Computed values

crystal & theory & CIELAB lightness L* & CIELAB red-green coordinate a* & CIELAB yellow-blue coordinate b* & chroma C* \\
\hline
petříčekite (CuSe2) & r2SCAN meta-GGA & 62 & 0.00 & -11 & 11 \\